Calculated properties

* rhombohedral Bi(01-12)/orthorhombic RuSb2(110) stack: r2SCAN+rVV10 shortest nearest-neighbor distance across the interface 3.00 Å, interface dipole Δ -0.397 eV
* hexagonal Zr3Al3C5(0001)/orthorhombic Si2N2O(010) stack: r2SCAN+rVV10 shortest nearest-neighbor distance across the interface 1.80 Å, interface dipole Δ -2.10 eV